Crystal; Case; Functional; Remark; Lower bound on log10 of the ratio of uptake rates, Ru(0001) to Al2O3, at 150 °C; Upper estimate of log10 of the uptake rate on Ru(0001) relative to Al2O3 at 150 °C
clean (0001) surface of ruthenium in comparison with amorphous Al2O3 bearing 7.2 OH per square nanometer; "initial uptake of trimethylaluminium after the inhibitor acetic acid (100 Pa; a full layer wherever it stays), P_prec = 10 Pa"; transition-state theory on r2SCAN+rVV10 (no better than guessing on published processes); "this method missed its lab check on sticking probabilities; first steps on ideal surfaces, not a film's selectivity; one patch of a glass that a learned potential made; the limits are for a further step that takes 1 s or no time; the slab has a lower form; this approach missed its lab check on selectivity; uptake on Al2O3 is rough; uptake on Ru(0001) may be too low"; -14.2; -8.4